First-principles data

| crystal | case | method | remark | log10 of the equilibrium fractional coverage by the intact molecule, ignoring reactions (250 °C) |
|---|---|---|---|---|
| a-Si3N4 with 4.3 NH2/nm² and 4.3 NH/nm² | benzaldehyde adsorbed, supercell area 1.16 nm², p_gas = 10 Pa | transition-state theory on r²SCAN+rVV10 | not checked against measurements; one patch of a glass that a learned potential made; the slab has a lower form | -6.0 |
| amorphous SiO2 with 4.1 OH per nm² | tetrakis(tert-butoxo)hafnium adsorbed on a full inhibitor layer of acetic acid (bound by AcOH + OH* → C2H3O2* + H2O; 3.4 per nm²), 1.45 nm² cell, gas at 10 Pa | transition-state theory on optB88-vdW//r²SCAN+rVV10 | not checked against measurements; one patch of a glass that a learned potential made; the slab has a lower form; with estimated vibrations | -4.0 |
| bare (0001) face of ruthenium | isopropoxodimethylaluminium adsorbed on a full inhibitor layer of (dimethylamino)trimethylsilane (bound by SiMe3(NMe2) → SiC5H14N* + ½ H2; 1.9 per nm²), supercell area 1.57 nm², p_gas = 10 Pa | transition-state theory on r²SCAN+rVV10 | not checked against measurements; the inhibitors move aside, over an unknown barrier; with estimated vibrations | -4.6 |
| bare Cu(111) | HfCl4 adsorbed on a full inhibitor layer of 1,3-dimethylimidazol-2-ylidene (bound by IMe → C5H7N2* + ½ H2; 3.4 per nm²), 1.48 nm² cell, gas at 10 Pa | transition-state theory on rev-vdW-DF2//r²SCAN+rVV10 | not checked against measurements; the adsorbed precursor has a lower state, perhaps behind a barrier; with estimated vibrations | -7.5 |